Within HSE06 on r2SCAN geometries, an O atom (bonded to 3 In and 1 Zn; 2.90 Å from the defect) at an O vacancy (charge 0; the missing O was bonded to 3 In; nearest metals In at 1.7 Å, In at 2.3 Å, In at 2.5 Å, In at 3.0 Å and In at 3.2 Å) in amorphous In-Zn oxide (In:Zn = 2:1) (remark: such values missed their lab check; a learned potential made the glass; the structure isn't a minimum in HSE06) is found to have a ¹⁷O quadrupole coupling constant (C_Q) of 3.33 MHz.
Randomly placed Sn atoms on Mo sites in Mo (Im-3m) (6.0 per 100 lattice sites, atoms at rest, averaged over directions) was studied in r2SCAN + Kubo-Greenwood on PBEsol geometries, where its residual (zero-temperature) resistivity equals 48.8 μΩ cm and its specific residual resistivity of the defects ρ0/c equals 8.1 μΩ cm per % of sites.
Within LAK on r2SCAN geometries, a Zn atom (bonded to 4 O; 3.19 Å from the defect) at an O vacancy (charge +2; the missing O was bonded to 2 In, 1 Ga and 1 Zn; nearest metals In at 2.0 Å, Ga at 2.1 Å, In at 2.6 Å, Zn at 2.8 Å and Zn at 3.2 Å) in amorphous In-Ga-Zn oxide (In:Ga:Zn = 3:1:2) (remark: such values missed their lab check; a learned potential made the glass; includes a lasting rearrangement of the glass) is found to have a ⁶⁷Zn NMR quadrupolar coupling parameter C_Q of -11.6 MHz.
an isolated Sn adatom at the B-type step (triangular microfacet) on Pd(111) was studied in transition-state theory on PBEsol (remark: the same calculation in r2SCAN+rVV10 missed its lab check on barriers; the program warned about an electronic state), where its downhill hop rate across the step edge, per path, 25 °C equals 5.9 s⁻¹, its downhill hop rate across the step edge, per path, 100 °C equals 1200 s⁻¹, its downhill hop rate across the step edge, per path, 250 °C equals 500000 s⁻¹ and its downhill hop rate across the step edge, per path, 400 °C equals 1.4e+07 s⁻¹.